At the TASK level, a 2D slab of GaYI$_4$ (C2/m, monoclinic) (3 layers) shows an ionization potential of 5.39 eV.
According to r²SCAN+rVV10, a CoSr$_3$C$_3$N$_3$(0001) slab (P6$_3$/m, hexagonal) (10.7 Å film) has an ionization potential of 2.24 eV.
At the DFT (LDA) level, a 2D slab of germanium diiodide (P$\bar{3}$m1, trigonal) (2 layers) shows an ionization potential of 5.79 eV.
At the sX-LDA level, an ordered Mg$_{0.5}$Hg$_{0.5}$I(11$\bar{2}$0) slab (R$\bar{3}$m, rhombohedral) (8.2 Å film) (remark: doubtful: the cells may differ in a second way, such as a distortion that only some of them made, so their differences needn't come from the stated change) shows an ionization potential of 5.38 eV.
According to HSE03+SOC, a ZnCd$_2$S$_2$Te(11$\bar{2}$0) slab (P3m1, trigonal) (8.3 Å film) has an ionization potential of 5.71 eV.
According to DFT-HSE06, a CuAuF$_6$(11$\bar{2}$0) slab (R$\bar{3}$, rhombohedral) (10.6 Å film) (remark: doubtful) has an ionization potential of 9.56 eV.
At the DFT-r2SCAN level, a KHBr$_2$(100) slab (I4/mcm, tetragonal) (14.5 Å film) shows an ionization potential of 7.01 eV.
According to TM, an Ag$_3$RbTe$_2$(110) slab (C2/m, monoclinic) (8.7 Å film) has an ionization potential of 3.81 eV.
At the PBEsol+D3(BJ) level, an ordered Mg$_{0.2}$Hg$_{0.4}$Zn$_{0.4}$Se(100) slab (I$\bar{4}$m2, tetragonal) (4.2 Å film) shows an ionization potential of 5.61 eV.
At the DFT-HSE06 level, an ordered In$_{0.5}$Al$_{1.5}$NAs(11$\bar{2}$0) slab (P3m1, trigonal) (3.6 Å film) shows an ionization potential of 6.04 eV.
At the rev-vdW-DF2 level, a 2D slab of stannous oxide (Pca2$_1$, orthorhombic) (2 layers) shows an ionization potential of 5.26 eV. Experimentally, SnO (P4/nmm) has an ionisation energy of 4.65 eV (film, p-type, measured in air, photoelectron spectroscopy in air).
At the r²SCAN+D3(BJ) level, a 2D slab of Sn$_2$VS$_4$Se$_2$ (C2/m, monoclinic) (2 layers) shows an ionization potential of 6.23 eV.